Calculated properties

When a C atom (in CH3In; bonded to 3 H and In) of reacted InMe3 (split into CH3In (on N) and 2 × CH3 (on Si)) on bare β-Si3N4(10-10) (coverage 0.76 per nm²) is calculated with PBEsol ΔSCF on r2SCAN+rVV10 geometries (remark: its lab check passed, but had no case like this; other products may be lower), the core-level C 1s binding energy (from the vacuum level of the adsorbate-free surface, calibrated to one measured line) is 290.87 eV.
We ran r2SCAN ΔSCF on r2SCAN+rVV10 geometries on a C atom (bonded to 3 H and Si) of intact adsorbed SiMeCl3 on hydroxylated monoclinic HfO2(-111), with 2.3 terminal OH and 2.3 bridging OH per nm² (coverage 0.76 per nm²) (remark: its lab check passed, but had no case like this; at best metastable, as a reacted form is lower) and found that its core-level C 1s binding energy (from the vacuum level of the adsorbate-free surface, calibrated to one measured line) is 289.53 eV.
We ran r2SCAN ΔSCF on r2SCAN+rVV10 geometries on a C atom (in C10H10LaO3; bonded to H and 2 C; C-C 1.38 to 1.42 Å) of the adsorbed product of the step O-La(C5H5)2* + O3 → O-La(C5H5)(C5H5O3)* (earlier: LaCp3 binds at O-H and loses Cp as CpH) on α-cristobalite SiO2(101) with 4.9 single silanols per nm² (coverage 0.61 per nm²) (remark: its lab check passed, but had no case like this; the product may have lower forms; less sure, as electrons probably drifted into a level that the hole pulls down) and found that its core-level C 1s binding energy (from the vacuum level of the adsorbate-free surface, calibrated to one measured line) is 289.90 eV.
We ran r2SCAN ΔSCF on r2SCAN+rVV10 geometries on a C atom (bonded to 2 H, O and C) of intact adsorbed EtOH on hydroxylated α-Al2O3(0001) (5.1 terminal OH/nm², 5.1 bridging OH/nm²) (areal coverage of 0.73 per square nanometer) (remark: a bond of the surface opens) and found that its core-level C 1s binding energy (from the vacuum level of the adsorbate-free surface, calibrated to one measured line) is 293.33 eV.